When Ru2 Y1 Zn3 (space group #65) (lattice fixed to that of YZn₃Co₂) is calculated with PBEsol+SOC, the density of electronic states g(E) within roughly 0.2 eV on either side of the Fermi level is 0.495 states/eV per atom.

When Ru2 Si1 (space group #189) (lattice fixed to that of Co₂Si) is calculated with LDA, the density of electronic states g(E) within roughly 0.2 eV on either side of the Fermi level is 0.589 states/eV per atom.

We ran PBEsol on Ga1 P1 Sr1 (space group #129) (lattice fixed to that of SrSnP) and found that its density of electronic states g(E) within roughly 0.2 eV on either side of the Fermi level is 0.210 states/eV per atom.

We ran r2SCAN on Bi1 Cu2 In1 (space group #59) and found that its density of electronic states g(E) within roughly 0.2 eV on either side of the Fermi level is 0.315 states/eV per atom, its G_Hill is 29.54 GPa, its Hill Young's modulus EH is 78.92 GPa, its Hill-averaged Poisson ratio is 0.336, its longitudinal acoustic velocity (polycrystalline average) is 3.559 km s⁻¹ and its speed of sound (shear waves, polycrystal) is 1.769 km s⁻¹.